Crystal & Case & Functional & Remark & Result \\
\hline
reaction Ni(CH2CHCH2)(Cp)* → Ni(CH2CCH2)(Cp)* + H* on Ni-terminated δ-Ni2Si(100) (axes b < a < c) precovered with 4.8 I per nm² & 1.05 nm² cell & r2SCAN+rVV10//rev-vdW-DF2 & the same calculation in rev-vdW-DF2 missed its lab check on clean surfaces' barriers; the barrier may be too high, as the path starts above the reactants' lowest state; the layer rearranges into a higher form than its reference, and a lower one may exist; a lower path may have been missed & activation barrier from the adsorbed reactant 1.17 eV \\
reaction Ir(hfac)(CO)2* → Ir(hfac)(CO)* + CO* on Ir(111) precovered with 4.3 C2H5 per nm² & 1.61 nm² cell, hfac: hexafluoroacetylacetonate & r2SCAN+rVV10//rev-vdW-DF2 & the same calculation in rev-vdW-DF2 missed its lab check on clean surfaces' barriers & activation barrier from the adsorbed reactant 0.29 eV; energy of the transition state less that on the clean surface, both relative to the gas 1.17 eV \\
reaction Si2Cl6* → 2 SiCl3* on Si-terminated C54-TiSi2(111) precovered with 3.3 (Cp) per nm² & 1.82 nm² cell & r2SCAN+rVV10//rev-vdW-DF2 & the same calculation in rev-vdW-DF2 missed its lab check on clean surfaces' barriers; only an estimate, as no saddle converged & activation barrier from the adsorbed reactant 2.61 eV; energy of the transition state relative to the gas-phase reactant 2.03 eV \\
CH$_{2}$CH(ads) → C$_{2}$H$_{2}$(ads) + H(ads) on RuAl(110) with mixed Al/Ru termination & - & rev-vdW-DF2 & this method missed its lab check; the saddle is mainly another motion than the bond's breaking & activation barrier from the adsorbed reactant 0.42 eV \\
dissociation of adsorbed CHCCHCHC into adsorbed CCHCHC and CH on the Al-terminated Ni$_{2}$Al$_{3}$(10$\bar{1}$1) surface & - & r2SCAN+rVV10//rev-vdW-DF2 & the same calculation in rev-vdW-DF2 missed its lab check & activation barrier from the adsorbed reactant 1.24 eV \\
the reaction AlI3* → AlI2* + I* on Al/Cu-terminated η2-CuAl(001) (axes b < c < a) & - & RPBE//rev-vdW-DF2 & - & activation barrier from the adsorbed reactant 0.36 eV; energy of the transition state relative to the gas-phase reactant -1.09 eV \\
reaction Ru(EtCp)2* → Ru(cyclo[C(CH2CH3)CCHCHCH])(EtCp)* + H* on Ru(10-15) precovered with 5.9 NH per nm² & 1.69 nm² cell & r2SCAN+rVV10//rev-vdW-DF2 & the same calculation in rev-vdW-DF2 missed its lab check on clean surfaces' barriers; the layer rearranges into a higher form than its reference, and a lower one may exist; an adsorbate's ring lies on the surface, and has nearly left its metal; an adsorbed state may be short-lived; the search may have missed a lower arrangement of the layer; the barrier may be too low, as DFT didn't follow the whole path & activation barrier from the adsorbed reactant 0.29 eV \\
reaction TaI$_{5}$* → TaI$_{4}$* + I* on Si-terminated TaSi$_{2}$(10$\bar{1}$2) precovered with 3.9 N(CH$_{3}$)$_{2}$ per nm² & 1.53 nm² cell & r2SCAN+rVV10//rev-vdW-DF2 & the same calculation in rev-vdW-DF2 missed its lab check on clean surfaces' barriers; an adsorbed state may be short-lived; it may split as it lands; the surface itself rearranges & activation barrier from the adsorbed reactant 0.26 eV \\